Relaxed structures from a DFT study of F at the (11-24)[1-100] symmetric tilt grain boundary in hcp Ru

They can include metastable forms and reference structures, such as a clean host or a free molecule. Learned potentials proposed many of the starting structures, and made any amorphous part.

A periodic cell (1 F and 119 Ru atoms), relaxed in r2SCAN with the first 20 atoms held:
120
Lattice="4.6836 -6.8859 0 4.6836 6.8859 0 0 0 25.7668" pbc="T T T"
Ru 4.286 -2.728 0
Ru 2.739 0.715 0
Ru 7.423 0.715 0
Ru 4.286 4.158 0
Ru 5.076 -5.179 1.162
Ru 1.949 -1.736 1.162
Ru 6.634 -1.736 1.162
Ru 5.076 1.707 1.162
Ru 4.274 -0.718 1.78
Ru 2.751 2.725 1.78
Ru 7.434 2.725 1.78
Ru 4.275 6.168 1.78
Ru 4.274 -0.718 23.987
Ru 2.751 2.725 23.987
Ru 7.434 2.725 23.987
Ru 4.275 6.168 23.987
Ru 5.076 -5.179 24.605
Ru 1.949 -1.736 24.605
Ru 6.634 -1.736 24.605
Ru 5.076 1.707 24.605
Ru 5.048 -3.051 2.622
Ru 1.985 0.393 2.621
Ru 6.669 0.392 2.62
Ru 5.047 3.835 2.622
Ru 4.263 -5.428 3.559
Ru 2.777 -1.988 3.565
Ru 7.461 -1.984 3.563
Ru 4.264 1.454 3.565
Ru 5.084 -0.924 4.338
Ru 1.963 2.521 4.344
Ru 6.645 2.524 4.341
Ru 5.083 5.963 4.34
Ru 4.314 -3.306 5.198
Ru 2.739 0.139 5.197
Ru 7.421 0.134 5.198
Ru 4.31 3.573 5.205
Ru 5.095 -5.677 6.019
Ru 1.966 -2.232 6.021
Ru 6.644 -2.236 6.02
Ru 5.093 1.209 6.018
Ru 4.311 -1.188 6.88
Ru 2.749 2.264 6.891
Ru 7.442 2.264 6.879
Ru 4.303 5.708 6.874
Ru 5.096 -3.563 7.71
Ru 1.979 -0.108 7.711
Ru 6.668 -0.104 7.704
Ru 5.085 3.33 7.708
Ru 4.324 -5.946 8.574
Ru 2.764 -2.477 8.572
Ru 7.437 -2.504 8.562
Ru 4.31 0.939 8.573
Ru 5.139 -1.431 9.331
Ru 6.623 2.025 9.322
Ru 5.132 5.451 9.323
Ru 1.963 2.026 9.387
Ru 4.345 3.079 10.202
Ru 4.369 -3.817 10.283
Ru 2.726 -0.348 10.266
Ru 7.41 -0.333 10.291
Ru 5.115 -6.149 11.141
Ru 1.962 -2.692 11.111
Ru 6.63 -2.69 11.078
Ru 5.143 0.708 11.101
Ru 4.306 -1.664 11.716
Ru 7.429 1.782 11.718
Ru 4.327 5.213 11.71
F 3.075 2.526 12.089
Ru 4.988 -4.168 12.944
Ru 1.933 -0.715 12.916
Ru 6.639 -0.713 12.902
Ru 5.164 2.76 12.885
Ru 2.581 1.688 13.925
Ru 4.245 -1.727 14.042
Ru 4.256 5.15 14.038
Ru 7.392 1.727 14.056
Ru 5.054 0.688 14.633
Ru 5.05 -6.199 14.662
Ru 1.908 -2.747 14.667
Ru 6.577 -2.745 14.66
Ru 4.285 -3.845 15.532
Ru 2.665 -0.388 15.482
Ru 7.342 -0.408 15.493
Ru 4.255 3.01 15.461
Ru 5.077 -1.465 16.432
Ru 1.906 1.974 16.368
Ru 6.562 1.98 16.439
Ru 5.071 5.409 16.433
Ru 4.266 -5.98 17.216
Ru 2.701 -2.528 17.222
Ru 7.387 -2.529 17.207
Ru 4.271 0.911 17.203
Ru 5.05 -3.592 18.059
Ru 1.93 -0.14 18.055
Ru 6.618 -0.14 18.066
Ru 5.034 3.301 18.058
Ru 4.266 -1.209 18.888
Ru 2.712 2.23 18.871
Ru 7.397 2.234 18.886
Ru 4.266 5.676 18.887
Ru 6.613 -2.258 19.75
Ru 5.062 -5.699 19.751
Ru 1.926 -2.257 19.752
Ru 5.061 1.186 19.751
Ru 4.287 -3.327 20.571
Ru 2.708 0.117 20.569
Ru 7.393 0.118 20.576
Ru 4.285 3.556 20.57
Ru 5.061 -0.939 21.425
Ru 1.941 2.505 21.422
Ru 6.625 2.504 21.425
Ru 5.06 5.945 21.424
Ru 4.247 -5.444 22.203
Ru 2.76 -2.001 22.204
Ru 7.444 -2.003 22.203
Ru 4.246 1.441 22.204
Ru 5.041 -3.057 23.147
Ru 1.976 0.386 23.146
Ru 6.659 0.385 23.146
Ru 5.04 3.829 23.146

A slab (1 F and 119 Ru atoms, net moment 5.1 μB), relaxed in r2SCAN with the first 20 atoms held:
120
Lattice="4.6836 -6.8859 0 4.6836 6.8859 0 0 0 37.31" pbc="T T F"
Ru 4.282 -0.715 16.455
Ru 2.748 2.728 16.455
Ru 7.431 2.728 16.455
Ru 4.282 6.171 16.455
Ru 5.079 -5.176 17.073
Ru 1.951 -1.733 17.073
Ru 6.635 -1.733 17.073
Ru 5.079 1.71 17.073
Ru 4.288 -2.728 18.237
Ru 2.741 0.715 18.237
Ru 7.425 0.715 18.237
Ru 4.289 4.158 18.237
Ru 5.077 -5.18 19.399
Ru 1.953 -1.737 19.399
Ru 6.638 -1.737 19.399
Ru 5.076 1.706 19.399
Ru 4.279 -0.718 20.015
Ru 2.751 2.725 20.015
Ru 7.434 2.725 20.015
Ru 4.279 6.168 20.015
F 6.924 3.293 5.274
Ru 2.735 1.694 6.515
Ru 7.486 1.737 6.522
Ru 4.257 5.194 6.487
Ru 5.057 -6.18 7.245
Ru 1.906 -2.797 7.233
Ru 6.683 -2.77 7.337
Ru 5.032 0.719 7.291
Ru 4.335 -3.805 8.036
Ru 2.745 -0.366 8.031
Ru 7.384 -0.363 7.984
Ru 4.285 3.092 7.994
Ru 5.05 -1.423 8.812
Ru 1.944 1.991 8.875
Ru 6.621 1.99 8.872
Ru 5.08 5.44 8.852
Ru 4.29 -5.934 9.689
Ru 2.732 -2.51 9.685
Ru 7.427 -2.522 9.727
Ru 4.297 0.929 9.701
Ru 5.076 -3.568 10.539
Ru 1.958 -0.137 10.537
Ru 6.633 -0.137 10.533
Ru 5.068 3.322 10.544
Ru 4.297 -1.183 11.358
Ru 7.414 2.245 11.361
Ru 2.733 2.25 11.377
Ru 4.297 5.703 11.368
Ru 5.082 -5.689 12.213
Ru 1.948 -2.249 12.207
Ru 6.622 -2.247 12.222
Ru 5.087 1.198 12.22
Ru 2.729 0.123 13.046
Ru 4.298 -3.309 13.052
Ru 7.41 0.131 13.051
Ru 4.302 3.57 13.05
Ru 5.073 -0.922 13.897
Ru 1.954 2.519 13.899
Ru 6.637 2.52 13.901
Ru 5.078 5.964 13.897
Ru 4.259 -5.43 14.676
Ru 2.769 -1.987 14.675
Ru 7.454 -1.986 14.681
Ru 4.258 1.46 14.678
Ru 5.049 -3.056 15.613
Ru 1.983 0.387 15.61
Ru 6.667 0.386 15.61
Ru 5.048 3.832 15.616
Ru 5.047 -3.054 20.855
Ru 1.984 0.389 20.855
Ru 6.668 0.388 20.854
Ru 5.046 3.832 20.855
Ru 4.259 -5.437 21.796
Ru 2.771 -1.994 21.796
Ru 7.455 -1.994 21.796
Ru 4.259 1.449 21.796
Ru 5.075 -0.932 22.577
Ru 1.956 2.511 22.578
Ru 6.64 2.511 22.578
Ru 5.075 5.954 22.577
Ru 4.304 -3.317 23.427
Ru 2.727 0.126 23.427
Ru 7.41 0.126 23.427
Ru 4.304 3.569 23.427
Ru 5.084 -5.683 24.243
Ru 1.947 -2.24 24.243
Ru 6.63 -2.24 24.243
Ru 5.084 1.203 24.243
Ru 4.295 -1.198 25.111
Ru 2.736 2.245 25.111
Ru 7.42 2.245 25.111
Ru 4.295 5.688 25.111
Ru 5.078 -3.579 25.938
Ru 1.953 -0.136 25.939
Ru 6.636 -0.136 25.939
Ru 5.078 3.307 25.938
Ru 4.301 -5.955 26.77
Ru 2.73 -2.512 26.77
Ru 7.413 -2.512 26.77
Ru 4.301 0.931 26.77
Ru 5.08 -1.442 27.604
Ru 1.95 2.002 27.604
Ru 6.634 2.002 27.604
Ru 5.08 5.444 27.604
Ru 4.288 -3.831 28.452
Ru 2.743 -0.389 28.452
Ru 7.427 -0.389 28.452
Ru 4.288 3.055 28.452
Ru 5.058 -6.191 29.321
Ru 1.971 -2.748 29.32
Ru 6.655 -2.748 29.32
Ru 5.058 0.695 29.321
Ru 4.313 -1.701 30.048
Ru 2.717 1.742 30.048
Ru 7.401 1.742 30.048
Ru 4.313 5.185 30.048
Ru 5.083 -4.108 30.817
Ru 1.948 -0.663 30.818
Ru 6.632 -0.663 30.818
Ru 5.083 2.778 30.817

A slab (1 F and 119 Ru atoms, net moment 4.9 μB), relaxed in r2SCAN with the first 20 atoms held:
120
Lattice="4.6836 -6.8859 0 4.6836 6.8859 0 0 0 37.31" pbc="T T F"
Ru 4.282 -0.715 16.455
Ru 2.748 2.728 16.455
Ru 7.431 2.728 16.455
Ru 4.282 6.171 16.455
Ru 5.079 -5.176 17.073
Ru 1.951 -1.733 17.073
Ru 6.635 -1.733 17.073
Ru 5.079 1.71 17.073
Ru 4.288 -2.728 18.237
Ru 2.741 0.715 18.237
Ru 7.425 0.715 18.237
Ru 4.289 4.158 18.237
Ru 5.077 -5.18 19.399
Ru 1.953 -1.737 19.399
Ru 6.638 -1.737 19.399
Ru 5.076 1.706 19.399
Ru 4.279 -0.718 20.015
Ru 2.751 2.725 20.015
Ru 7.434 2.725 20.015
Ru 4.279 6.168 20.015
Ru 2.737 1.693 6.521
Ru 7.445 1.719 6.529
Ru 4.301 5.191 6.5
Ru 5.078 -6.186 7.234
Ru 1.932 -2.821 7.278
Ru 6.687 -2.774 7.329
Ru 5.042 0.733 7.276
Ru 4.322 -3.804 8.004
Ru 2.744 -0.37 8.029
Ru 7.388 -0.368 7.999
Ru 4.301 3.096 7.98
Ru 5.05 -1.422 8.808
Ru 1.946 1.997 8.881
Ru 6.616 1.988 8.884
Ru 5.085 5.464 8.871
Ru 4.295 -5.932 9.683
Ru 2.743 -2.51 9.689
Ru 7.426 -2.515 9.716
Ru 4.294 0.928 9.698
Ru 5.077 -3.569 10.534
Ru 1.963 -0.136 10.541
Ru 6.632 -0.138 10.54
Ru 5.067 3.323 10.543
Ru 4.297 -1.187 11.354
Ru 2.736 2.248 11.377
Ru 7.418 2.243 11.366
Ru 4.296 5.704 11.371
Ru 5.084 -5.686 12.213
Ru 1.948 -2.251 12.211
Ru 6.627 -2.247 12.22
Ru 5.087 1.198 12.218
Ru 4.3 -3.31 13.049
Ru 2.73 0.122 13.045
Ru 7.412 0.131 13.052
Ru 4.301 3.57 13.05
Ru 5.074 -0.923 13.897
Ru 1.956 2.521 13.9
Ru 6.638 2.521 13.902
Ru 5.078 5.965 13.898
Ru 4.259 -5.43 14.677
Ru 2.77 -1.987 14.675
Ru 7.455 -1.986 14.681
Ru 4.259 1.459 14.677
Ru 5.048 -3.055 15.613
Ru 1.984 0.388 15.611
Ru 6.666 0.386 15.611
Ru 5.049 3.832 15.616
Ru 5.046 -3.054 20.854
Ru 1.984 0.389 20.855
Ru 6.667 0.389 20.854
Ru 5.046 3.832 20.854
Ru 4.26 -5.437 21.797
Ru 2.771 -1.995 21.796
Ru 7.455 -1.995 21.796
Ru 4.259 1.448 21.797
Ru 5.075 -0.933 22.577
Ru 1.957 2.51 22.578
Ru 6.639 2.512 22.577
Ru 5.075 5.953 22.576
Ru 4.304 -3.318 23.428
Ru 2.727 0.124 23.428
Ru 7.41 0.126 23.426
Ru 4.303 3.568 23.428
Ru 5.084 -5.683 24.245
Ru 1.949 -2.24 24.243
Ru 6.631 -2.24 24.242
Ru 5.084 1.204 24.242
Ru 4.296 -1.196 25.113
Ru 2.736 2.243 25.113
Ru 7.422 2.244 25.109
Ru 4.293 5.687 25.109
Ru 5.077 -3.58 25.942
Ru 1.956 -0.135 25.942
Ru 6.635 -0.134 25.936
Ru 5.074 3.307 25.937
Ru 4.302 -5.955 26.775
Ru 2.734 -2.512 26.77
Ru 7.412 -2.513 26.77
Ru 4.299 0.928 26.773
Ru 5.074 -1.44 27.608
Ru 1.949 1.998 27.601
Ru 6.636 2.007 27.594
Ru 5.082 5.44 27.592
Ru 7.43 -0.394 28.446
Ru 4.29 -3.832 28.458
Ru 2.749 -0.412 28.478
Ru 4.287 3.045 28.457
Ru 5.053 -6.191 29.332
Ru 1.951 -2.752 29.303
Ru 6.66 -2.747 29.297
Ru 5.066 0.686 29.312
Ru 7.385 1.744 30.022
Ru 4.311 5.179 30.042
Ru 4.296 -1.678 30.124
Ru 2.708 1.752 30.053
Ru 5.133 -4.112 30.81
Ru 1.906 -0.662 30.827
Ru 6.69 -0.627 30.821
Ru 5.072 2.771 30.82
F 4.421 -2.68 32.093

A slab (120 Ru atoms, net moment 3.2 μB), relaxed in r2SCAN with the first 20 atoms held:
120
Lattice="4.6836 -6.8859 0 4.6836 6.8859 0 0 0 37.31" pbc="T T F"
Ru 4.282 -0.715 16.455
Ru 2.748 2.728 16.455
Ru 7.431 2.728 16.455
Ru 4.282 6.171 16.455
Ru 5.079 -5.176 17.073
Ru 1.951 -1.733 17.073
Ru 6.635 -1.733 17.073
Ru 5.079 1.71 17.073
Ru 4.288 -2.728 18.237
Ru 2.741 0.715 18.237
Ru 7.425 0.715 18.237
Ru 4.289 4.158 18.237
Ru 5.077 -5.18 19.399
Ru 1.953 -1.737 19.399
Ru 6.638 -1.737 19.399
Ru 5.076 1.706 19.399
Ru 4.279 -0.718 20.015
Ru 2.751 2.725 20.015
Ru 7.434 2.725 20.015
Ru 4.279 6.168 20.015
Ru 2.737 1.694 6.521
Ru 7.444 1.719 6.529
Ru 4.302 5.191 6.5
Ru 5.078 -6.186 7.233
Ru 1.932 -2.82 7.278
Ru 6.687 -2.775 7.329
Ru 5.042 0.733 7.276
Ru 4.322 -3.804 8.004
Ru 2.744 -0.37 8.028
Ru 7.388 -0.368 7.999
Ru 4.302 3.096 7.98
Ru 5.049 -1.421 8.808
Ru 1.946 1.996 8.881
Ru 6.616 1.988 8.884
Ru 5.085 5.464 8.871
Ru 4.295 -5.933 9.682
Ru 2.743 -2.511 9.689
Ru 7.426 -2.516 9.715
Ru 4.294 0.927 9.698
Ru 5.076 -3.569 10.534
Ru 1.963 -0.135 10.541
Ru 6.632 -0.138 10.54
Ru 5.066 3.323 10.543
Ru 4.297 -1.187 11.354
Ru 2.736 2.248 11.378
Ru 7.418 2.243 11.366
Ru 4.296 5.704 11.371
Ru 5.084 -5.686 12.213
Ru 1.948 -2.251 12.211
Ru 6.627 -2.247 12.22
Ru 5.087 1.198 12.219
Ru 4.299 -3.31 13.049
Ru 2.73 0.122 13.045
Ru 7.411 0.131 13.052
Ru 4.301 3.57 13.05
Ru 5.074 -0.923 13.897
Ru 1.956 2.521 13.9
Ru 6.638 2.521 13.903
Ru 5.078 5.965 13.898
Ru 4.259 -5.43 14.677
Ru 2.77 -1.987 14.675
Ru 7.455 -1.986 14.681
Ru 4.259 1.459 14.677
Ru 5.048 -3.055 15.613
Ru 1.984 0.388 15.611
Ru 6.666 0.386 15.611
Ru 5.049 3.832 15.616
Ru 5.047 -3.053 20.855
Ru 1.983 0.388 20.856
Ru 6.668 0.389 20.854
Ru 5.045 3.831 20.855
Ru 4.26 -5.435 21.795
Ru 2.771 -1.994 21.796
Ru 7.456 -1.995 21.796
Ru 4.259 1.45 21.798
Ru 5.075 -0.933 22.576
Ru 1.956 2.511 22.579
Ru 6.637 2.513 22.577
Ru 5.075 5.955 22.576
Ru 4.304 -3.317 23.427
Ru 2.726 0.126 23.427
Ru 7.412 0.128 23.422
Ru 4.304 3.569 23.43
Ru 5.084 -5.682 24.241
Ru 1.945 -2.242 24.245
Ru 6.63 -2.239 24.241
Ru 5.084 1.201 24.247
Ru 4.295 -1.196 25.105
Ru 2.735 2.242 25.113
Ru 7.417 2.248 25.114
Ru 4.294 5.688 25.112
Ru 5.076 -3.58 25.941
Ru 1.951 -0.141 25.941
Ru 6.637 -0.126 25.925
Ru 5.077 3.311 25.949
Ru 4.3 -5.959 26.777
Ru 2.733 -2.513 26.761
Ru 7.409 -2.515 26.767
Ru 4.301 0.929 26.783
Ru 5.08 -1.433 27.583
Ru 1.94 1.998 27.6
Ru 6.634 1.996 27.628
Ru 5.079 5.44 27.614
Ru 4.288 -3.839 28.45
Ru 7.435 -0.37 28.432
Ru 2.728 -0.375 28.457
Ru 4.273 3.052 28.461
Ru 5.054 -6.213 29.329
Ru 1.987 -2.75 29.298
Ru 6.643 -2.742 29.29
Ru 5.064 0.707 29.338
Ru 4.241 -1.718 30.037
Ru 2.691 1.755 30.046
Ru 7.429 1.739 30.07
Ru 4.293 5.204 30.093
Ru 1.942 -0.681 30.836
Ru 5.103 2.81 30.818
Ru 5.123 -4.019 30.865
Ru 6.679 -0.754 30.869
Ru 5.254 -2.028 32.25

A slab (1 F and 119 Ru atoms, net moment 5 μB), relaxed in r2SCAN with the first 20 atoms held:
120
Lattice="4.6836 -6.8859 0 4.6836 6.8859 0 0 0 37.31" pbc="T T F"
Ru 4.282 -0.715 16.455
Ru 2.748 2.728 16.455
Ru 7.431 2.728 16.455
Ru 4.282 6.171 16.455
Ru 5.079 -5.176 17.073
Ru 1.951 -1.733 17.073
Ru 6.635 -1.733 17.073
Ru 5.079 1.71 17.073
Ru 4.288 -2.728 18.237
Ru 2.741 0.715 18.237
Ru 7.425 0.715 18.237
Ru 4.289 4.158 18.237
Ru 5.077 -5.18 19.399
Ru 1.953 -1.737 19.399
Ru 6.638 -1.737 19.399
Ru 5.076 1.706 19.399
Ru 4.279 -0.718 20.015
Ru 2.751 2.725 20.015
Ru 7.434 2.725 20.015
Ru 4.279 6.168 20.015
Ru 4.287 -1.722 6.492
Ru 2.744 1.72 6.493
Ru 7.427 1.72 6.493
Ru 4.287 5.164 6.493
Ru 5.06 -6.206 7.265
Ru 1.97 -2.763 7.265
Ru 6.654 -2.763 7.265
Ru 5.06 0.68 7.265
Ru 4.314 -3.807 7.982
Ru 2.715 -0.365 7.981
Ru 7.399 -0.365 7.981
Ru 4.314 3.079 7.982
Ru 5.087 -1.439 8.863
Ru 1.944 2.005 8.863
Ru 6.628 2.005 8.863
Ru 5.087 5.447 8.863
Ru 4.294 -5.95 9.701
Ru 2.736 -2.508 9.7
Ru 7.42 -2.508 9.7
Ru 4.294 0.936 9.701
Ru 5.073 -3.574 10.541
Ru 1.957 -0.13 10.541
Ru 6.641 -0.13 10.541
Ru 5.073 3.312 10.541
Ru 4.295 -1.191 11.364
Ru 2.735 2.251 11.364
Ru 7.418 2.251 11.364
Ru 4.295 5.694 11.364
Ru 5.087 -5.691 12.214
Ru 1.944 -2.248 12.214
Ru 6.628 -2.248 12.215
Ru 5.086 1.194 12.214
Ru 4.302 -3.311 13.053
Ru 2.729 0.132 13.053
Ru 7.412 0.132 13.052
Ru 4.302 3.574 13.053
Ru 5.075 -0.923 13.898
Ru 1.955 2.52 13.898
Ru 6.639 2.52 13.898
Ru 5.075 5.963 13.898
Ru 4.259 -5.429 14.676
Ru 2.771 -1.986 14.677
Ru 7.455 -1.987 14.677
Ru 4.259 1.457 14.677
Ru 5.048 -3.057 15.612
Ru 1.982 0.387 15.612
Ru 6.666 0.387 15.612
Ru 5.048 3.83 15.612
Ru 5.047 -3.057 20.858
Ru 1.985 0.385 20.858
Ru 6.667 0.389 20.854
Ru 5.046 3.831 20.856
Ru 4.256 -5.436 21.797
Ru 2.773 -1.991 21.794
Ru 7.454 -1.991 21.796
Ru 4.262 1.449 21.798
Ru 5.076 -0.932 22.579
Ru 1.956 2.514 22.577
Ru 6.639 2.514 22.575
Ru 5.076 5.96 22.569
Ru 4.303 -3.316 23.424
Ru 2.727 0.129 23.425
Ru 7.407 0.126 23.43
Ru 4.302 3.57 23.421
Ru 5.083 -5.682 24.247
Ru 1.948 -2.243 24.245
Ru 6.626 -2.237 24.247
Ru 5.085 1.196 24.252
Ru 4.297 -1.201 25.114
Ru 2.734 2.25 25.111
Ru 7.42 2.247 25.112
Ru 4.291 5.691 25.104
Ru 5.075 -3.589 25.945
Ru 1.956 -0.124 25.93
Ru 5.085 3.314 25.908
Ru 6.638 -0.134 25.953
Ru 4.292 -5.963 26.77
Ru 2.725 -2.506 26.771
Ru 7.421 -2.512 26.781
Ru 4.305 0.929 26.768
Ru 5.085 -1.444 27.614
Ru 1.949 2.017 27.621
Ru 6.647 1.997 27.613
Ru 5.081 5.439 27.593
Ru 4.27 -3.861 28.448
Ru 2.747 -0.372 28.441
Ru 4.29 3.056 28.422
Ru 7.397 -0.36 28.523
Ru 5.075 0.678 29.234
Ru 5.025 -6.196 29.299
Ru 1.957 -2.717 29.291
Ru 6.666 -2.744 29.296
Ru 4.278 -1.752 30.025
Ru 4.342 5.135 29.987
Ru 2.772 1.796 30.112
Ru 7.421 1.768 30.078
Ru 5.153 -4.104 30.787
Ru 1.949 -0.603 30.799
Ru 4.991 2.733 30.835
F 6.543 2.034 32.001

A slab (1 F and 120 Ru atoms, net moment 6.9 μB), relaxed in r2SCAN with the first 20 atoms held:
121
Lattice="4.6836 -6.8859 0 4.6836 6.8859 0 0 0 37.31" pbc="T T F"
Ru 4.282 -0.715 16.455
Ru 2.748 2.728 16.455
Ru 7.431 2.728 16.455
Ru 4.282 6.171 16.455
Ru 5.079 -5.176 17.073
Ru 1.951 -1.733 17.073
Ru 6.635 -1.733 17.073
Ru 5.079 1.71 17.073
Ru 4.288 -2.728 18.237
Ru 2.741 0.715 18.237
Ru 7.425 0.715 18.237
Ru 4.289 4.158 18.237
Ru 5.077 -5.18 19.399
Ru 1.953 -1.737 19.399
Ru 6.638 -1.737 19.399
Ru 5.076 1.706 19.399
Ru 4.279 -0.718 20.015
Ru 2.751 2.725 20.015
Ru 7.434 2.725 20.015
Ru 4.279 6.168 20.015
Ru 4.287 -1.722 6.492
Ru 2.744 1.72 6.492
Ru 7.427 1.72 6.492
Ru 4.287 5.164 6.492
Ru 5.06 -6.205 7.265
Ru 1.97 -2.763 7.265
Ru 6.654 -2.763 7.265
Ru 5.06 0.68 7.265
Ru 4.314 -3.807 7.982
Ru 2.715 -0.365 7.981
Ru 7.399 -0.365 7.981
Ru 4.314 3.079 7.982
Ru 5.087 -1.439 8.863
Ru 1.944 2.005 8.863
Ru 6.628 2.005 8.863
Ru 5.087 5.447 8.863
Ru 4.294 -5.95 9.7
Ru 2.736 -2.507 9.7
Ru 7.42 -2.507 9.7
Ru 4.294 0.936 9.7
Ru 5.073 -3.573 10.541
Ru 1.957 -0.13 10.541
Ru 6.641 -0.13 10.541
Ru 5.073 3.312 10.541
Ru 4.295 -1.191 11.363
Ru 2.735 2.251 11.364
Ru 7.418 2.251 11.364
Ru 4.295 5.695 11.363
Ru 5.087 -5.691 12.214
Ru 1.944 -2.248 12.214
Ru 6.628 -2.248 12.214
Ru 5.087 1.195 12.214
Ru 4.302 -3.311 13.052
Ru 2.728 0.132 13.052
Ru 7.412 0.132 13.052
Ru 4.302 3.574 13.052
Ru 5.075 -0.923 13.898
Ru 1.955 2.52 13.898
Ru 6.639 2.52 13.898
Ru 5.075 5.963 13.898
Ru 4.259 -5.429 14.676
Ru 2.771 -1.986 14.676
Ru 7.455 -1.987 14.677
Ru 4.259 1.457 14.676
Ru 5.048 -3.056 15.612
Ru 1.982 0.387 15.612
Ru 6.666 0.386 15.612
Ru 5.048 3.83 15.612
Ru 5.046 -3.054 20.855
Ru 1.983 0.389 20.855
Ru 6.667 0.388 20.855
Ru 5.046 3.832 20.855
Ru 4.26 -5.438 21.796
Ru 2.77 -1.994 21.797
Ru 7.455 -1.994 21.796
Ru 4.259 1.45 21.796
Ru 5.073 -0.931 22.577
Ru 1.955 2.511 22.578
Ru 6.639 2.51 22.578
Ru 5.075 5.952 22.577
Ru 4.302 -3.316 23.426
Ru 2.725 0.126 23.426
Ru 7.409 0.126 23.426
Ru 4.303 3.569 23.426
Ru 5.083 -5.683 24.244
Ru 1.946 -2.241 24.244
Ru 6.629 -2.241 24.241
Ru 5.083 1.202 24.245
Ru 4.292 -1.198 25.112
Ru 2.736 2.246 25.109
Ru 7.417 2.242 25.112
Ru 4.295 5.688 25.112
Ru 5.075 -3.579 25.936
Ru 1.951 -0.137 25.94
Ru 6.635 -0.136 25.939
Ru 5.074 3.307 25.947
Ru 4.301 -5.956 26.769
Ru 2.727 -2.513 26.774
Ru 7.41 -2.505 26.764
Ru 4.301 0.931 26.772
Ru 5.08 -1.445 27.603
Ru 1.951 2.005 27.604
Ru 6.631 2.003 27.599
Ru 5.077 5.44 27.605
Ru 2.748 -0.383 28.447
Ru 4.29 -3.836 28.45
Ru 7.419 -0.395 28.46
Ru 4.299 3.049 28.475
Ru 5.073 -6.193 29.314
Ru 1.953 -2.765 29.325
Ru 6.654 -2.743 29.312
Ru 5.055 0.701 29.326
Ru 4.309 -1.703 30.048
Ru 2.694 1.742 30.031
Ru 7.403 1.744 30.043
Ru 4.328 5.195 30.029
Ru 5.071 -4.108 30.816
Ru 1.961 -0.662 30.817
Ru 6.61 -0.672 30.821
Ru 5.164 2.72 30.864
F 4.649 2.917 32.658

A slab (1 F and 119 Ru atoms, net moment 3.7 μB), relaxed in r2SCAN with the first 20 atoms held:
120
Lattice="4.6836 -6.8859 0 4.6836 6.8859 0 0 0 37.31" pbc="T T F"
Ru 4.282 -0.715 16.455
Ru 2.748 2.728 16.455
Ru 7.431 2.728 16.455
Ru 4.282 6.171 16.455
Ru 5.079 -5.176 17.073
Ru 1.951 -1.733 17.073
Ru 6.635 -1.733 17.073
Ru 5.079 1.71 17.073
Ru 4.288 -2.728 18.237
Ru 2.741 0.715 18.237
Ru 7.425 0.715 18.237
Ru 4.289 4.158 18.237
Ru 5.077 -5.18 19.399
Ru 1.953 -1.737 19.399
Ru 6.638 -1.737 19.399
Ru 5.076 1.706 19.399
Ru 4.279 -0.718 20.015
Ru 2.751 2.725 20.015
Ru 7.434 2.725 20.015
Ru 4.279 6.168 20.015
F 6.923 3.293 5.274
Ru 2.736 1.697 6.514
Ru 7.485 1.738 6.522
Ru 4.257 5.193 6.486
Ru 5.057 -6.183 7.245
Ru 1.907 -2.796 7.231
Ru 6.686 -2.769 7.336
Ru 5.033 0.719 7.291
Ru 4.335 -3.805 8.037
Ru 2.746 -0.367 8.032
Ru 7.385 -0.361 7.986
Ru 4.287 3.092 7.999
Ru 5.052 -1.423 8.81
Ru 1.945 1.992 8.873
Ru 6.622 1.991 8.872
Ru 5.08 5.441 8.85
Ru 4.291 -5.934 9.689
Ru 2.733 -2.51 9.685
Ru 7.428 -2.521 9.727
Ru 4.297 0.929 9.701
Ru 5.077 -3.568 10.54
Ru 1.959 -0.136 10.536
Ru 6.633 -0.137 10.533
Ru 5.069 3.322 10.545
Ru 4.298 -1.183 11.358
Ru 7.415 2.245 11.361
Ru 2.733 2.251 11.377
Ru 4.298 5.703 11.369
Ru 5.083 -5.689 12.212
Ru 1.949 -2.249 12.207
Ru 6.623 -2.247 12.222
Ru 5.087 1.198 12.22
Ru 2.73 0.123 13.045
Ru 4.299 -3.309 13.052
Ru 7.411 0.131 13.051
Ru 4.303 3.57 13.05
Ru 5.073 -0.922 13.897
Ru 1.955 2.519 13.899
Ru 6.637 2.52 13.901
Ru 5.078 5.964 13.897
Ru 4.259 -5.43 14.675
Ru 2.769 -1.987 14.675
Ru 7.455 -1.986 14.681
Ru 4.258 1.46 14.678
Ru 5.049 -3.056 15.613
Ru 1.984 0.387 15.61
Ru 6.667 0.386 15.61
Ru 5.049 3.832 15.615
Ru 5.047 -3.054 20.855
Ru 1.984 0.389 20.855
Ru 6.668 0.388 20.854
Ru 5.046 3.832 20.855
Ru 4.259 -5.437 21.796
Ru 2.771 -1.994 21.796
Ru 7.455 -1.994 21.796
Ru 4.259 1.449 21.796
Ru 5.075 -0.932 22.577
Ru 1.956 2.511 22.578
Ru 6.64 2.511 22.578
Ru 5.075 5.954 22.577
Ru 4.304 -3.316 23.427
Ru 2.727 0.126 23.427
Ru 7.41 0.126 23.427
Ru 4.304 3.569 23.427
Ru 5.084 -5.683 24.243
Ru 1.947 -2.24 24.243
Ru 6.63 -2.24 24.243
Ru 5.084 1.203 24.243
Ru 4.295 -1.198 25.111
Ru 2.736 2.245 25.111
Ru 7.42 2.245 25.111
Ru 4.295 5.688 25.111
Ru 5.078 -3.579 25.938
Ru 1.953 -0.136 25.939
Ru 6.636 -0.136 25.939
Ru 5.078 3.307 25.938
Ru 4.301 -5.955 26.77
Ru 2.73 -2.512 26.77
Ru 7.413 -2.512 26.77
Ru 4.301 0.931 26.77
Ru 5.08 -1.442 27.604
Ru 1.95 2.002 27.604
Ru 6.634 2.002 27.604
Ru 5.08 5.444 27.604
Ru 4.288 -3.831 28.452
Ru 2.743 -0.389 28.452
Ru 7.427 -0.389 28.452
Ru 4.288 3.055 28.452
Ru 5.058 -6.191 29.321
Ru 1.971 -2.748 29.32
Ru 6.655 -2.748 29.32
Ru 5.058 0.695 29.321
Ru 4.313 -1.701 30.048
Ru 2.717 1.742 30.048
Ru 7.401 1.742 30.048
Ru 4.313 5.185 30.048
Ru 5.083 -4.108 30.817
Ru 1.948 -0.663 30.818
Ru 6.632 -0.663 30.818
Ru 5.083 2.778 30.817
